{"formula": "Mo2Ir2PtB5", "sg": "Imm2", "xc": "r2SCAN", "compression modulus [GPa]": 295}